Calculated properties

Formula, Symmetry, System, Theory, Remark, Result
Sc4Ru3Ga (10-10), "R-3m, rhombohedral", 3.9 Å film, DFT-HSE06, -, WF 3.08 eV
Ta3SiGe4, "P-43m, cubic", -, PET-OMat-S (machine-learned potential), -, atomic volume 24.6 Å³/atom
ZnPb3Se4, Pm-3m, -, DFT-HSE06, -, atomic volume 27.2 Å³/atom
ordered W0.25Mo0.75 (1 1 0), "Fm-3m, cubic", 4.4 Å film, DFT-PBEsol, -, WF 4.46 eV
Ni6Cu5Al, Immm, "(001) surface, 5.3 Å film", DFT-r2SCAN, -, WF 4.86 eV
Hf3Zr2S4Se6, Cm, "sheet, 1 layer", rVV10, -, valence band maximum below the vacuum level 5.89 eV
δ-AuSn, "P63/mmc, hexagonal", "As incorporated on the Au sublattice (As_Au), 1 in 16", GAM, -, density of electronic states g(E) within roughly 0.4 eV on either side of the Fermi level 0.385 states/eV per atom
Au5Cu3Sn8, "P3m1, trigonal", "neutral native Au interstitial (Au_i), 48-atom cell", DFT-PBEsol, -, density of electronic states g(E) within roughly 0.4 eV on either side of the Fermi level 0.338 states/eV per atom
ordered GaSe0.375S0.625, "Cm, monoclinic", -, rev-vdW-DF2, -, atomic volume 23.0 Å³/atom
YScO4, "Cm, monoclinic", -, DFT-PBEsol, -, enthalpy of formation -3.00 eV atom⁻¹
TiVCoAl, "F-43m, cubic", -, DFT-PBEsol, -, ν_VRH 0.258; aggregate compressional wave velocity V_P 7.101 km s⁻¹; polycrystalline transverse sound velocity 4.054 km s⁻¹; θ_D from elastic constants 566.7 K
Li2BF5, I41/amd, "neutral F vacancy (4-fold site), 32-atom cell, from the pure elements", DFT-HSE06, doubtful: it includes the strain energy of another functional's geometry, defect formation enthalpy ΔH_f 7.19 eV
Y3Zn2Ag, "P-3m1, trigonal", -, DFT-r2SCAN, -, enthalpy of formation -0.38 eV atom⁻¹
Fe9Ge, C2/m, "(010) surface, 4.0 Å film", DFT-r2SCAN, -, mean NN distance 2.426 Å; distance between the top and bottom atomic planes of the slab 2.927 Å; minimum interatomic distance 2.405 Å
SrPd2InSn (1 0 0), "P4/nmm, tetragonal", 4.7 Å film, DFT-HSE06, doubtful: it includes the strain energy of another functional's geometry, surface energy per unit area 0.80 J/m²
SnCr2Te4, "I41/amd, tetragonal", "neutral missing Te atom (v_Te), 28-atom cell", AM05, "doubtful: the moment doesn't fit the electron count, so bands are partly filled on this k-mesh", total spin moment per cell 26.85 Bohr magnetons; max. atomic spin moment m_s 3.660 Bohr magnetons
Ga2BiSbO8, "Cmmm, orthorhombic", "neutral missing Ga atom (v_Ga), 48-atom cell, from the pure elements", r2SCAN+D4, -, defect formation enthalpy ΔH_f 11.26 eV
zinc-blende boron phosphide, "F-43m, cubic", "Te incorporated on the B sublattice (Te_B), 1 in 27", r2SCAN-L, "doubtful: the moment doesn't fit the electron count, so bands are partly filled on this k-mesh", total spin moment per cell 0.777 Bohr magnetons; max. atomic spin moment m_s 0.081 Bohr magnetons
HgIn4P4S, "R3m, rhombohedral", "Se incorporated on the S sublattice (Se_S), 1 in 4", BEEF-vdW, doubtful: it includes the strain energy of another functional's geometry, energy of substitution 0.11 eV
Co2MoSi3 (11-20), "R3m, rhombohedral", 9.5 Å film, DFT-r2SCAN, doubtful: it includes the strain energy of another functional's geometry, surface energy per unit area 2.33 J/m²
La3Y5S8, "R-3m, rhombohedral", "neutral missing Y atom (v_Y) (site 2 of 3), 32-atom cell, from the pure elements", r2SCAN+SOC, doubtful: it includes the strain energy of another functional's geometry, defect formation enthalpy ΔH_f 1.14 eV
TaIr, "Pmma, orthorhombic", "Pt incorporated on the Ir sublattice (Pt_Ir) (site 2 of 2), 1 in 12", SevenNet-0 (machine-learned potential), -, energy of substitution -0.08 eV
B11 TiAg (1 0 1), "P4/nmm, tetragonal", 8.1 Å film, DFT-r2SCAN, doubtful, density of electronic states g(E) within roughly 0.2 eV on either side of the Fermi level 0.833 states/eV per atom
ScTe2, Immm, "(001) surface, 13.5 Å film", DFT-r2SCAN, doubtful, density of electronic states g(E) within roughly 0.2 eV on either side of the Fermi level 0.418 states/eV per atom